Calculated properties

TaNbP2 (Pmm2) by PET-OMat-S (machine-learned potential) -> shear modulus (Hill average) 110.9 GPa, Young's modulus (Hill average) 279.8 GPa, Poisson's ratio (Hill average) 0.262, longitudinal speed of sound in a polycrystal 6.289 km/s, transverse speed of sound in a polycrystal 3.573 km/s, elastic Debye temperature 468.8 K
Ag₂SiS₃ (Cc, #9), uniaxial strain ε = -2% along [010] by GGA-PBEsol -> energy relative to the unstrained cell 1.670 meV/atom, uniaxial stress, positive in tension -1.271 GPa
Cd₂Hg₄Se₃S₃ (P1, #1) by Stillinger-Weber (force field) -> lowest optical phonon at the zone centre (negative if imaginary) 56.71 cm⁻¹
HfNbCS (P-6m2, #187) by PET-MAD-S 1.6 (machine-learned potential) -> elastic constant C44 126.7 GPa, Poisson's ratio (Hill average) 0.239, longitudinal speed of sound in a polycrystal 5.880 km/s, transverse speed of sound in a polycrystal 3.442 km/s, elastic Debye temperature 467.3 K